silicon (001) (clean, 2x1 reconstruction), band of the Si-Si stretch of SiH bonded to two Cl and Si (mixed with the motion of the slab's own bonds; symmetric Si-Cl stretch of Cl bonded to Si; one mode per cell) at the reacting site after the step SiH2Cl2(g) → SiHCl2* + H* (at the two atoms of one dimer (bare Si and bare Si)), in-plane cell area of 2.4 nm²; GGA-PBEsol (remark: the product may have lower forms); harmonic wavenumber: 437 cm-1
α-cristobalite SiO2(101) with 4.9 single silanols per nm², gain peak (mostly the O-H stretch of weakly hydrogen-bonded OH bonded to Si) in the infrared difference spectrum (after less before, reacting groups only, field normal to the surface, 20 cm-1 line width) of the step Mo(CO)6 → Mo(CO)5* + CO, 1.6 nm² cell; r²SCAN+rVV10 (remark: such values missed their lab check in r2SCAN+rVV10; the product may have lower forms); harmonic wavenumber: 3807 cm-1
beta-silicon nitride, C–P defect pair (CSi–PSi), charge -1, C1 symmetry, local vibrational mode: the highest of 5, mainly a stretch of N-P; PBEsol at r²SCAN's lattice; harmonic wavenumber: 1277 cm-1
hydroxylated monoclinic HfO2(-111), with 2.3 terminal OH and 2.3 bridging OH per nm², band of the Hf-O stretch of OH bonded to two Hf (mixed with the skeletal bend at Hf bonded to three Br and three O; one mode per cell) at the reacting site after the step O-H* + HfBr4 → O-HfBr3* + HBr, 1.3 nm² cell; r²SCAN+rVV10 (remark: such values missed their lab check in r2SCAN+rVV10; the product may have lower forms; less sure, as it couples to atoms that were held); harmonic wavenumber: 437 cm-1; harmonic wavenumber with D in place of H: 423 cm-1